When Sn3CGe2 (P3m1) is calculated with LDA, the formation energy is 0.5 eV per atom.

We ran PBEsol on scandium gallium boride (ScGa3B3) (R3m) and found that its formation energy is 0.3 eV per atom.